Computed values

Calculations on cubic Sn6SiO8 (space group F-43m) with hybrid DFT (HSE06) yield a calculated smallest direct gap of 2.566 eV.

With DFT (LDA), we obtain for orthorhombic As2Te2Se (space group Immm) an elastic Debye temperature of 209.8 K.